Computed values

Compound	Case	Functional	Remark	Result
reaction AlH3(N(CH3)3)* → AlH2(N(CH3)3)* + H* on Rh(111) precovered with 1.9 acac per nm²	1.57 nm² cell, acac: acetylacetonate	r2SCAN+rVV10//rev-vdW-DF2	the same calculation in rev-vdW-DF2 missed its lab check on clean surfaces' barriers; it may split as it lands; the slab's lower magnetic state isn't used	activation barrier from the adsorbed reactant 0.00 eV
reaction Ru(CH2CHCHCH2)(PhEt)* → Ru(CH2CHCCH2)(PhEt)* + H* on Ru(10-15) precovered with 11.8 H per nm²	1.69 nm² cell, PhEt: ethylbenzene	RPBE//rev-vdW-DF2	an adsorbate's ring lies on the surface, and has nearly left its metal	activation barrier from the adsorbed reactant 0.86 eV
Al(CH<sub>3</sub>CH(CH<sub>2</sub>)CH<sub>3</sub>)(EtCp)* → Al(CH<sub>3</sub>CH(CH<sub>2</sub>)CH<sub>3</sub>)* + (EtCp)* at the Al/Ru-terminated RuAl(110) surface	-	rev-vdW-DF2	this method missed its lab check; an adsorbate's ring lies on the surface, and has nearly left its metal	activation barrier from the adsorbed reactant 0.14 eV
CCCC(C)O* → CCCCC* + O*, Al/Cu-terminated η2-CuAl(001), axes b < c < a	-	rev-vdW-DF2	this method missed its lab check; the surface itself rearranges	activation barrier from the adsorbed reactant 1.18 eV
Al(N(CH<sub>3</sub>)<sub>2</sub>)3* → Al(N(CH<sub>3</sub>)<sub>2</sub>)2* + N(CH<sub>3</sub>)<sub>2</sub>* on Al/Ni-terminated NiAl(110) with 8.5 CO nm⁻² preadsorbed	lateral cell area: 1.64 nm²	optB88-vdW//rev-vdW-DF2	the same calculation in rev-vdW-DF2 missed its lab check on clean surfaces' barriers; the surface itself rearranges	activation barrier from the adsorbed reactant 0.78 eV
reaction SiH3CH3* → SiH2CH3* + H* on Si-terminated IrSi(011) (axes b < a < c) precovered with 2.5 CH2CHCH2 per nm²	lateral cell area: 1.57 nm²	optB88-vdW//rev-vdW-DF2	the same calculation in rev-vdW-DF2 missed its lab check on clean surfaces' barriers	activation barrier from the adsorbed reactant 0.33 eV; reverse activation barrier from the separately adsorbed products 2.05 eV
elementary step N<sub>2</sub>O* → NO* + N* on CH<sub>2</sub>CHCHCH<sub>2</sub>-covered Mo(110) with 1.8 preadsorbed CH<sub>2</sub>CHCHCH<sub>2</sub> per nm²	lateral cell area: 1.12 nm²	optB88-vdW//rev-vdW-DF2	the same calculation in rev-vdW-DF2 missed its lab check on clean surfaces' barriers; the layer rearranges into a higher form than its reference, and a lower one may exist; an adsorbed state may be short-lived; it may split as it lands; the layer has a lower arrangement that the search missed	activation barrier from the adsorbed reactant 0.42 eV
reaction Ir(CH2CH)(C2H4)(acac)* → Ir(C2H4)(acac)* + CH2CH* on Ir(100)	acac: acetylacetonate	RPBE//rev-vdW-DF2	-	activation barrier from the adsorbed reactant 0.85 eV
reaction Hf(MeCp)2(NH)* → Hf(MeCp)(NH)* + (MeCp)* on Hf/N-terminated HfN(100)	-	optB88-vdW//rev-vdW-DF2	the same calculation in rev-vdW-DF2 missed its lab check; an adsorbate's ring lies on the surface, and has nearly left its metal	activation barrier from the adsorbed reactant 0.18 eV
cleavage of CH<sub>3</sub>C(O)CC(CH<sub>3</sub>)O* into CH<sub>3</sub>CCC(CH<sub>3</sub>)O* and O* on RhAl(110) with Al/Rh termination and 5.9 preadsorbed O per nm²	lateral cell area: 1.01 nm²	r2SCAN+rVV10//rev-vdW-DF2	the same calculation in rev-vdW-DF2 missed its lab check on clean surfaces' barriers; the surface itself rearranges	activation barrier from the adsorbed reactant 0.59 eV; reverse activation barrier from the separately adsorbed products 1.39 eV; energy of the transition state less that on the clean surface, both relative to the gas -0.12 eV
the reaction Si2Cl6* → 2 SiCl3* on Ni-terminated δ-Ni2Si(100) (axes b < a < c) precovered with 13.4 Si per nm²	1.05 nm² cell	RPBE//rev-vdW-DF2	a lower path, on which other bonds change too, may exist; only an estimate, as no saddle converged; the reactant is unbound in this method, so this means little	activation barrier from the adsorbed reactant 1.48 eV
reaction NiCp(NO)* → Ni(cyclo[CCHCHCHCH])(NO)* + H* on Ni/Si-terminated NiSi(111) precovered with 2.6 H per nm²	lateral cell area: 1.16 nm²	rev-vdW-DF2	this method missed its lab check on clean surfaces' barriers; the layer rearranges into a higher form than its reference, and a lower one may exist	activation barrier from the adsorbed reactant 1.57 eV; energy of the transition state relative to the gas-phase reactant -0.71 eV; energy of the transition state less that on the clean surface, both relative to the gas 0.40 eV